Within rVV10, orthorhombic YInS3 (space group Cmc21) is found to have a ΔE_f of -1.44 eV per atom.
Within DD-r²SCANH, hexagonal TeAsBr (space group P63mc) (lattice parameters set to TeAsCl values) is found to have a theoretical bandgap of 1.31 eV.
Within DFT-r2SCAN, zinc-blende CdTe ([001], [110] shear strain component = +1.5%) is found to have an E_strained − E_unstrained of 0.491 meV atom⁻¹ and a shear component of the stress tensor of 0.298 GPa.
Within r²SCAN+SOC, orthorhombic Sr2Au2ZnSi5 (space group Amm2) (-1% axial strain in the [100] direction) is found to have a D(E) averaged from about 0.2 eV below to about 0.2 eV above E_F of 0.345 states/eV per atom, an E_strained − E_unstrained of 0.519 meV atom⁻¹ and a longitudinal stress in uniaxial tension (+) or compression (−) of -0.770 GPa.
Within r²SCAN0, monoclinic In2AlPSb2 (space group Cm) (under an applied pressure of 1 GPa) is found to have a theoretical min. direct gap of 1.931 eV.
Within MS1, tetragonal AgHg2GaS4 (space group I-42m) is found to have a volume of 24.0 Å³/atom.
Within DFT-r2SCAN, Na3LiSr2O4 (space group Cm) is found to have an isotropic shear modulus μ (Hill approximation) of 40.83 GPa, a Hill-averaged Young's modulus of 101.5 GPa, a highest Gamma-point phonon wavenumber of the calculated cell of 476.1 cm^-1, a mixing energy relative to Na2SrO2 and Li2SrO2 in the P-3m1 structure of 23.19 meV atom⁻¹, a Hill-averaged Poisson ratio of 0.242 and an isotropic aggregate V_P of 5.776 km/s.
Within DFT (LDA), LaSbO4 (space group Cmmm) is found to have a lowest ω_opt(Γ) (< 0 if imaginary) of 69.75 cm^-1.